{"formula": "VW₃B₄", "sg": "Pmm2, No. 25", "xc": "r2SCAN", "V/N [Å³ per atom]": 10.0}
{"formula": "Mn3Si2Se6", "sg": "P-31c", "xc": "r2SCAN shifted to the HSE06 gap", "n⊥c (λ = 589 nm)": 2.95, "refractive index at 589 nm for light polarized along c": 2.74}
{"formula": "Ca₂Pd₆Sn", "sg": "P3̄m1, No. 164", "xc": "r2SCAN", "Bader volume averaged over Ca sites [Å^3]": 13.3, "Bader volume averaged over Pd sites [Å^3]": 20.8, "Bader volume averaged over Sn sites [Å^3]": 18.9}
{"formula": "SrPdF6", "sg": "R-3", "xc": "r2SCAN", "V/N [Å³ per atom]": 12.7}